* Nb3Ni3C [Fd-3m, #227]: r²SCAN mean atomic volume 12.9 Å³/atom